First-principles data

formation of Mo(NH2)I* and H* from Mo(NH3)I* on the Mo/N-terminated β-Mo2N(001) slab | RPBE//rev-vdW-DF2 | ETS − EIS, with the adsorbed reactant as initial state: 0.96 eV
4H-SiC (P63mc), Mg on Si's site next to a vacancy of C, 4H polytype, charge +1, spin 1/2, on the hexagonal site of Si and the quasi-cubic site of C, about C1 symmetry, nucleus: Si with 4 C at 1.85 to 1.89 Å, 1.85 Å from the atom with the most spin, mean of 2 alike | DD-PBE0 on HSE06 geometries (remark: the isotropic part lacks core polarization) | ²⁹Si a_iso: 23.7 MHz | anisotropic ²⁹Si hyperfine constant b (A∥ = a + 2b): -1.11 MHz
La-doped wurtzite GaN with La on 4.17% of cation sites, zero external stress, random alloy modelled by one Ga46La2N48 SQS | r²SCAN+rVV10 | V/N_cation: 23.28 Å³ | ratio of the c to the a lattice parameter: 1.626 | average internal parameter u: 0.3772
cyclo[CH(O)CHCHCHCH](ads) on Mo(110) | rev-vdW-DF2 | nearest-neighbour O_ads–Mo_surf distance: 2.11 Å | nearest-neighbour C_ads–Mo_surf distance: 2.15 Å | r(O–C) within the adsorbate: 1.46 Å | longest C–C bond in the adsorbed species: 1.54 Å
amorphous TiO2 with 4.1 OH/nm², reaction Ru(PhEt)(Et-chd) → Ru(PhEt)* + Et-chd (Ru(PhEt)(Et-chd) = (1-ethyl-1,4-cyclohexadiene)(ethylbenzene)ruthenium), 10 Pa gas pressure, 1.46 nm² cell | transition-state theory on rev-vdW-DF2//r²SCAN+rVV10 (remark: this method missed its lab check on sticking probabilities; a higher saddle may lie on the way; a lower path may exist; an upper limit; crowded by its periodic images; its electronic state is in doubt; may be too low, as electrons probably enter the slab's coarsely sampled conduction band; one patch of a glass that a learned potential made) | Arrhenius activation energy of the reaction from the adsorbed state at 250 °C: 1.29 eV | lg(k/s⁻¹) for the reaction starting from the adsorbed state, 250 °C: 0.4
surface-bound SiH3I on silicon-terminated TaSi2(10-12) | optB88-vdW//rev-vdW-DF2 (remark: the same calculation in rev-vdW-DF2 missed its lab check) | adsorbate binding energy (negative = attractive): -0.44 eV | formation energy E_f with respect to gaseous SiH4, HI and H2: -1.11 eV
the Σ11 (332)[1-10] symmetric tilt grain boundary in fcc Al | RPBE (remark: the same calculation in r2SCAN missed its lab check) | grain boundary formation energy: 0.412 J/m2
the reaction NH2NH* → NHNH* + H* on Ir(211) | optB88-vdW//rev-vdW-DF2 (remark: not checked against measurements) | ΔE of reaction with adsorbates at infinite separation: -0.60 eV
formation of [Ni(NH2OH)(H2O)5]²⁺ from [Ni(H2O)6]²⁺ and NH2OH in aqueous solution with release of H2O, ligand, in any protonation state: hydroxylamine | ωB97M-V/C-PCM//B3LYP-D4 with no outer waters (remark: the same calculation in ωB97M-V/SMD missed its lab check) | log K for binding at 25 °C: 3.5
gaseous Rh(EtCp)(C2H4)⁻, doublet, anion of: (ethylcyclopentadienyl)(ethylene)rhodium | ωB97X-D3(BJ) | shortest center-to-ligand Rh-C distance: 2.072 Å | maximum centre-to-ligand Rh–C distance: 2.327 Å | C2H4-Rh-EtCp angle: 161 degrees
gas-phase electron-impact dissociative ionization e + AlCl2(SH) → AlCl(SH)⁺ + Cl + 2e | CCSD(T)//ωB97X-D3(BJ) (remark: not checked against measurements) | thermodynamic threshold (T = 0 K): 12.46 eV
NH2/NH-terminated amorphous Si3N4 (4.3 NH2/nm², 4.3 NH/nm²), reaction N-H* + MoO2Cl2 → N-MoO2Cl* + HCl at a full inhibitor layer of benzotriazole (bound by benzotriazole + NH2* → C6H4N3* + NH3; 3.4 per nm²), less one molecule per cell,, 10 Pa gas pressure, 1.16 nm² cell | transition-state theory on HSE06-D3(BJ)//r²SCAN+rVV10 (remark: not checked against measurements; its edge-sharing tetrahedra may be unusually reactive; one patch of a glass that a learned potential made; the slab has a lower form; with estimated vibrations) | log10 of the net rate per site in s⁻¹ at 250 °C, for this reaction in the absence of competing ones: -2.5 | log10 of the net rate per site in s⁻¹ at 400 °C, for this reaction in the absence of competing ones: -2.0 | log10 of the net rate per site in s⁻¹ at 550 °C, for this reaction in the absence of competing ones: -1.6
gas-phase reaction MoOF2 → MoF2 + O | a collision-limit estimate on ωB97M(2)//PBE0-D3(BJ) with Lindemann falloff (remark: not checked against measurements) | log k upper limit (base 10, k in s⁻¹) at 300 °C and 100 Pa N2: -47.2
free-standing (001) slab of tetragonal (P42/nmc) HfO2 with 6 cation layers, H2O adsorbed on both surfaces at 1 per 25 Å² each, indexed to lattice parameters 3.6, 3.6 and 5.2 Å | r²SCAN+rVV10 (remark: not checked against measurements; the film left that phase as it relaxed, and what it became depends on the search) | half the slab's total excess 2D stress along the 5.04 Å lattice vector (tensile positive): -0.19 N/m | excess stress per surface transverse to the 5.04 Å cell edge (positive values tensile): 0.89 N/m | absolute off-diagonal in-plane component of the excess stress tensor per face, with one axis along the 5.04 Å cell edge: 1.93 N/m
bare Si(100) slab with p(2×2) dimer buckling, C atom (bonded to O and 2 C, and to Si of the surface) of intact adsorbed hexafluoroacetylacetone (enol), areal coverage of 0.85 per square nanometer | PBEsol ΔSCF on r²SCAN+rVV10 geometries (remark: its lab check passed, but had no case like this) | C 1s XPS peak position on a binding-energy scale zeroed at the adsorbate-free surface's vacuum level and calibrated with one measured line: 291.44 eV
isolated O⁰–Cr⁰ atom pair, most stable electronic state found, E = 0 for the dissociated atoms | scalar-relativistic MP2 (remark: not checked against measurements) | energy relative to the separated atoms at R = 0.125 Å: 9511.4 eV | energy relative to the separated atoms at R = 0.15 Å: 6930.7 eV | energy relative to the separated atoms at R = 0.2 Å: 3973.9 eV | energy relative to the separated atoms at R = 0.25 Å: 2458.1 eV | energy relative to the separated atoms at R = 0.3 Å: 1623.3 eV | energy relative to the separated atoms at R = 0.35 Å: 1131.8 eV